## Y3Ni8Cu in No. 160
r²SCAN results
closest Ni–Ni contact distance: 2.43 Å
nearest-neighbour bond length d(Ni–Cu): 2.71 Å
nearest-neighbour bond length d(Y–Ni): 2.73 Å

## SrEu2NpO6 in No. 12
r²SCAN results
nearest-neighbour bond length d(Np–O): 2.11 Å
nearest-neighbour bond length d(Eu–O): 2.40 Å
nearest-neighbour bond length d(Sr–O): 2.40 Å

## Ca2Pt8Si in No. 38
r²SCAN results
nearest-neighbour bond length d(Pt–Si): 2.23 Å
closest Pt–Pt contact distance: 2.64 Å
nearest-neighbour bond length d(Ca–Pt): 3.03 Å

## Y2AlGe3 in No. 62
r²SCAN results
closest Ge–Ge contact distance: 2.52 Å
nearest-neighbour bond length d(Al–Ge): 2.54 Å
nearest-neighbour bond length d(Y–Ge): 2.96 Å

## ReC2O2I2 in No. 148
r²SCAN+rVV10 results
nearest-neighbour bond length d(C–O): 1.15 Å
nearest-neighbour bond length d(Re–C): 1.90 Å
nearest-neighbour bond length d(Re–I): 2.73 Å

## ordered Rb0.5Li0.5CdCl3 in No. 15
r²SCAN+rVV10 results
nearest-neighbour bond length d(Li–Cl): 2.31 Å
nearest-neighbour bond length d(Cd–Cl): 2.44 Å
nearest-neighbour bond length d(Rb–Cl): 3.16 Å

## SrPd2In2 in I4/mmm
r²SCAN results
nearest-neighbour bond length d(Pd–In): 2.64 Å
nearest-neighbour bond length d(Sr–Pd): 3.45 Å

## FrAuNpSe3 in No. 63
r²SCAN+rVV10 results
nearest-neighbour bond length d(Au–Se): 2.56 Å
nearest-neighbour bond length d(Np–Se): 2.85 Å
nearest-neighbour bond length d(Fr–Se): 3.67 Å

## Fe3Co2Ir4 in No. 12
r²SCAN results
nearest-neighbour bond length d(Fe–Ir): 2.52 Å
nearest-neighbour bond length d(Fe–Co): 2.58 Å

## TiNiSn in No. 62
r²SCAN results
nearest-neighbour bond length d(Ni–Sn): 2.54 Å
nearest-neighbour bond length d(Ti–Ni): 2.61 Å

## TlRe6Se8Cl3 in No. 2
r²SCAN results
nearest-neighbour bond length d(Re–Cl): 2.40 Å
nearest-neighbour bond length d(Re–Se): 2.51 Å
nearest-neighbour bond length d(Tl–Cl): 3.08 Å

## NiAuGa in No. 12
r²SCAN results
nearest-neighbour bond length d(Ni–Ga): 2.43 Å
nearest-neighbour bond length d(Au–Ga): 2.60 Å

## (NH4)2SnF6 in No. 164
r²SCAN+rVV10 results
nearest-neighbour bond length d(N–H): 1.02 Å
nearest-neighbour bond length d(Sn–F): 1.97 Å

## CsRb2PuI8 in No. 10
r²SCAN+rVV10 results
nearest-neighbour bond length d(Pu–I): 3.00 Å
closest I–I contact distance: 3.21 Å
nearest-neighbour bond length d(Rb–I): 3.61 Å
nearest-neighbour bond length d(Cs–I): 3.97 Å

## Ba5Ga2 in No. 72
r²SCAN results
nearest-neighbour bond length d(Ba–Ga): 3.34 Å

## Sr2MnHfO6 in No. 225
r²SCAN+U results
nearest-neighbour bond length d(Mn–O): 1.90 Å
nearest-neighbour bond length d(Hf–O): 2.05 Å
nearest-neighbour bond length d(Sr–O): 2.79 Å

## Ge7Si25 in P1
r²SCAN results
closest Si–Si contact distance: 2.35 Å
nearest-neighbour bond length d(Ge–Si): 2.38 Å

## AlSeBr7 in No. 7
r²SCAN+rVV10 results
nearest-neighbour bond length d(Al–Br): 2.30 Å
nearest-neighbour bond length d(Se–Br): 2.34 Å

## C18H13N3O3 in No. 2
r²SCAN+rVV10 results
nearest-neighbour bond length d(H–O): 1.02 Å
nearest-neighbour bond length d(C–H): 1.08 Å
nearest-neighbour bond length d(O–N): 1.23 Å
nearest-neighbour bond length d(C–N): 1.29 Å
nearest-neighbour bond length d(C–O): 1.33 Å
closest C–C contact distance: 1.37 Å

## CsPuH2F6 in No. 15
r²SCAN results
nearest-neighbour bond length d(H–F): 1.07 Å
nearest-neighbour bond length d(Pu–F): 2.34 Å
nearest-neighbour bond length d(Cs–F): 2.89 Å

## Ca4MgNb3N8 in No. 166
r²SCAN results
nearest-neighbour bond length d(Nb–N): 2.14 Å
nearest-neighbour bond length d(Mg–N): 2.24 Å
nearest-neighbour bond length d(Ca–N): 2.38 Å

## VPdAl2 in No. 123
r²SCAN results
nearest-neighbour bond length d(Pd–Al): 2.65 Å
nearest-neighbour bond length d(V–Al): 2.77 Å

## Sc3MgZn8 in No. 160
r²SCAN results
closest Zn–Zn contact distance: 2.58 Å
nearest-neighbour bond length d(Sc–Zn): 3.02 Å
nearest-neighbour bond length d(Mg–Zn): 3.03 Å

## ScZrZn2 in No. 63
r²SCAN results
nearest-neighbour bond length d(Sc–Zn): 2.86 Å
nearest-neighbour bond length d(Zr–Zn): 2.87 Å